DFT results

1. Ag<sub>2</sub>Cl<sub>3</sub>Cs [Immm]: SevenNet-l3i5 (machine-learned potential) B<sub>0</sub> 24 GPa
2. As<sub>4</sub>Ga<sub>5</sub>N [I-4m2]: r²SCAN+D4+SOC m<sub>h</sub>* (harmonic average over directions) 0.085 mₑ
3. MgTe [F-43m]: DFT (r2SCAN) max. Γ phonon freq. (computed cell) 284.2 cm^-1
4. Ag<sub>2</sub>MgSnTe<sub>4</sub> [I-4], +2.4% [100] uniaxial strain, lateral dimensions fixed: PBE0 calculated smallest direct gap 1.669 eV
5. Mg<sub>2</sub>N<sub>3</sub>Ta [C2/c]: optB88-vdW (remark: doubtful: it includes the strain energy of another functional's geometry) ΔE<sub>f</sub> -1.35 eV per atom
6. CoGa<sub>2</sub>Ru [C2/m]: hybrid DFT (HSE06) calculated VBM–CBM gap 0.00 eV
7. MgPd<sub>6</sub>Sr [P4/mmm]: SOGGA atomic volume 16.3 Å^3/atom
8. GaHf<sub>2</sub>Zn [Amm2]: DFT (PBEsol) atomic volume 17.8 Å^3/atom
9. CMo<sub>2</sub>N<sub>3</sub>Ta<sub>2</sub> [Pm]: DFT (PBEsol) ΔE<sub>f</sub> -0.85 eV per atom
10. BaNiP<sub>2</sub>V [I-4m2]: SevenNet-0 (machine-learned potential) atomic volume 19.3 Å^3/atom
11. AgCdCuSiTe<sub>4</sub> [I-4], ε<sub>biax</sub> = +2% in the (110) plane, all other strains zero: hybrid DFT (HSE06) avg. NN distance r<sub>NN</sub> 2.642 Å, minimum first-shell distance around Te 2.556 Å, longest Te bond length in the first coordination shell 2.922 Å
12. Na2HgCl3I [P1], on the lattice of Ag2HgCl3I: PBEsol+D3 calculated VBM–CBM gap 2.31 eV
13. ordered Rb<sub>0.5</sub>K<sub>0.5</sub>NaSe<sub>0.5</sub>S<sub>0.5</sub> [Imm2]: DFT (r2SCAN) (remark: doubtful) m<sub>h</sub>* (harmonic average over directions) 1.417 mₑ
14. Al<sub>5</sub>PdY<sub>3</sub> [P-62m]: DFT (PBEsol) B<sub>0</sub> 90 GPa
15. Al<sub>2</sub>NOSc<sub>4</sub>Zr<sub>2</sub> [I4/mmm]: DFT (PBEsol) (remark: without LO-TO splitting) highest phonon wavenumber at q = 0 (without LO–TO splitting) 567 cm^-1
16. Rh<sub>3</sub>Ru [P4/mmm]: SCAN+rVV10 (remark: doubtful: it includes the strain energy of another functional's geometry) ΔE<sub>f</sub> 0.02 eV per atom
17. Zr3S5Te [P3m1], +3% uniaxial strain along [11-20], other dimensions held: r²SCAN+D3(BJ) density of states N(E) averaged over approximately E<sub>F</sub> ± 0.2 eV 0.188 states/eV per atom, strain energy E<sub>s</sub> 8.210 meV atom⁻¹, σ (uniaxial, tension positive) 3.539 GPa
18. BrCu<sub>2</sub>I<sub>5</sub>Te [P1]: r²SCAN+D3(BJ) (remark: doubtful) m<sub>h</sub>* (harmonic average over directions) 0.676 mₑ
19. ordered Al<sub>0.6</sub>In<sub>0.4</sub>As [Imm2]: DFT (PBEsol) v<sub>L</sub> (polycrystal) 4.902 km s⁻¹, transverse acoustic velocity v<sub>T</sub> in polycrystalline form 2.716 km s⁻¹, Θ<sub>D</sub> (elastic) 308.9 K
20. ordered Cd<sub>0.6</sub>Zn<sub>0.4</sub>Se<sub>0.4</sub>Te<sub>0.6</sub> [Imm2], (010)-plane biaxial strain: +1%: DFT (PBEsol) minimum optical phonon frequency ω<sub>min</sub> at the Γ point (imaginary modes negative) 28.77 cm^-1
21. stibnite (S<sub>3</sub>Sb<sub>2</sub>), uniaxially strained by +2% along [001]: rVV10 minimum optical phonon frequency ω<sub>min</sub> at the Γ point (imaginary modes negative) 19.97 cm^-1
22. CuGe<sub>2</sub>La<sub>2</sub>Pd [P-6m2], under 3 GPa pressure: DFT (PBEsol) calculated VBM–CBM gap 0.00 eV
23. SiGe [R-3m], +1.5% biaxial strain in the (0001) plane: DFT (PBEsol) strain energy E<sub>s</sub> 5.627 meV atom⁻¹, ⟨σ<sub>∥</sub>⟩ (tension positive) 2.753 GPa
24. BaCoP<sub>2</sub>Pt [I-4m2]: hybrid DFT (HSE06) transverse acoustic velocity v<sub>T</sub> in polycrystalline form 2.415 km s⁻¹, Θ<sub>D</sub> (elastic) 293.7 K
25. CaHfK<sub>2</sub>S<sub>4</sub> [P2/m]: DFT (PBEsol) minimum optical phonon frequency ω<sub>min</sub> at the Γ point (imaginary modes negative) 67.18 cm^-1
26. ScY2AlO6 [C2/m], on the lattice of ScIn2AlO6: HSE12s calculated smallest direct gap 6.181 eV
27. Sc8Zr2ZnHg [I4/mmm]: DFT-LDA (remark: doubtful: it includes the strain energy of another functional's geometry) ΔE<sub>f</sub> -0.10 eV per atom
28. MgCdHg2Se4 [I-42m]: r²SCAN+SOC calculated VBM–CBM gap 0.55 eV
29. Cd<sub>4</sub>SnTe<sub>5</sub> [R3m], constrained to the Cd<sub>4</sub>ZnTe<sub>5</sub> lattice: DFT (PBEsol) calculated smallest direct gap 1.141 eV
30. alpha-As2Te3 [C2/m], +1% biaxial strain in the (001) plane: HSE06+D3 calculated VBM–CBM gap 0.72 eV; vs expt.: unstrained As2Te3 (C2/m): band gap = 1.0 eV (298 K)
31. GeS<sub>2</sub> [Fdd2], uniaxially strained by +0.8% along [010]: PET-OMAD-S (machine-learned potential) strain energy E<sub>s</sub> 0.246 meV atom⁻¹, σ (uniaxial, tension positive) 0.365 GPa
32. VCr2SiC4 [P3m1]: DFT (r2SCAN) density ρ 4.597 g/cm3, avg. NN distance r<sub>NN</sub> 1.896 Å, lattice parameter a 3.198 Å, c-axis lattice parameter 9.425 Å, average nearest-neighbor distance at the 4-coordinate V site 1.935 Å